First-principles data

Calculations on a defect complex of an O vacancy and 2 N substituted for 2 adjoining O in the vicinity of the a-SiO2–a-InGaZnO4 interface (structural model 2) (6.6 Å deep in a-InGaZnO4, measured from interface 1) with TASK (remark: one site in one model; shallow levels aren't counted; involves a charge at which two N have bonded as N2 or its anion; the defect moves or rebonds away from this site; includes a wider rearrangement of the stack) yield a thermodynamically stable charge state with EF at the valence band maximum of amorphous InGaZnO4 of 6 e.